| formula | space group | theory | average interlayer spacing [angstrom] |
|---|---|---|---|
| ordered W0.25Mo0.75O3 | Cm, #8 | rev-vdW-DF2 | 7.082 |